First-principles data

Ag₂O₄SiZn (#82) by r²SCAN => magnetization M 0.00 μ_B/atom
MoNaO₂ (#194) by r2SCAN+U => E_f -1.97 eV atom⁻¹
GeMn₃O₈ (#47) by HSE06 => magnetization M 0.25 μ_B/atom
PoS2 (P-3m1) by HSE06 => calculated lowest direct bandgap 1.13 eV
InNb₄Ti₂Zr (#99) by r2SCAN+rVV10 => E_f -0.08 eV atom⁻¹
Ca₄InIr (#15) by r²SCAN => magnetization M 0.00 μ_B/atom
GdBiTi2O7 (P21) by r2SCAN+U => E_f -3.03 eV atom⁻¹
AgKO₁₄Si₄Ta₂ (#35), (0 0 1)-oriented surface by r²SCAN (remark: may be polar) => specific surface energy 0.69 J/m²
GeSnTe₂ (#166), (0001)-oriented surface by r²SCAN => specific surface energy 0.04 J/m²
Ag2ZnSiTe4 (I-4), temperature: 600, bands: hse06, carriers: electrons, doping: 19 by strained cells' levels (r2SCAN, without spin-orbit coupling) => deformation potential Ξ of the conduction band 5.7 eV
PtAlO2 (R-3m) by r²SCAN => magnetization M 0.00 μ_B/atom
KLi₂Mg₂NaS₈Si₂ (#81) by r2SCAN+rVV10 => shear modulus of elasticity 18 GPa, E-modulus 47 GPa
rock-salt CaTe (Fm-3m) by HSE06 => Nv*K* (electrons, HSE06) 4, HSE06 electron effective mass along the lightest direction 0.36 m_e, HSE06 electron effective mass along the heaviest direction 0.36 m_e, HSE06 minimum direct CB1–CB2 splitting near the CBM 1.84 eV, assured electron Fermi-surface complexity factor Nv*K* at the HSE06 level 4, assured electron DOS mass mde calculated with the HSE06 hybrid functional 0.91 m_e
Cu₂Gd₂O₁₀Sm₂Ti (#14) by HSE06, on the structure from r2SCAN+U => optical dielectric constant 4.75
Mn₄O₈Rb (#8) by r²SCAN => E_f -2.08 eV atom⁻¹
V4CAs3 (P63/mmc) by r²SCAN => magnetization M 0.00 μ_B/atom
HfSbTa₂ (#131) by r2SCAN, intrinsic part, bands filled at 300 K => spin Hall conductivity (r2SCAN) -704 ħ/e S/cm, r2SCAN spin Hall conductivity with spin polarization parallel to the spin current 69 ħ/e S/cm
As₆Hg₄O₁₁ (#15) by r2SCAN+rVV10 with the gap of HSE06, with independent particles => extinction coefficient κ of the film at a wavelength of 193 nm 1.13, real part of the film's complex refractive index at 193 nm 2.04
cubic BaO₃Sn by r²SCAN => density 7.16 g/cc, energy above the lowest-energy combination of other phases -36 meV/atom, cohesive energy per atom 5.23 eV atom⁻¹; vs experimental value: density = 7.24 g/cm³
InNb₃S₆ (#189) by r²SCAN => V/N 20.8 A^3/atom
H₂Xe (#139) by r2SCAN+rVV10 => E_f -0.04 eV atom⁻¹
AlLiMg₂Se₄ (#121), temperature: 300 by HSE06 => lattice thermal conductivity along the most conductive direction at 300 K from the Boltzmann transport equation with HSE06 13.16 W/m-K, directionally averaged lattice thermal conductivity κL of the isotopically pure crystal at 300 K from the HSE06 phonon BTE 11.80 W/m-K, Γ_4ph/Γ_total of heat-carrying modes (300 K, BTE, HSE06) 12.1 %, Λ at κ_cum/κL = 0.5 (HSE06 phonon BTE, 300 K) 116.5 nm, a-axis lattice thermal conductivity at 300 K (BTE, HSE06) 10.27 W/m-K, κph,b (300 K, HSE06 BTE) 10.27 W/m-K
Pd6Ag5Zn (Immm) by r²SCAN => V/N 15.8 A^3/atom
ZnCo3S4 (I-42m) by r²SCAN => magnetization M 0.00 μ_B/atom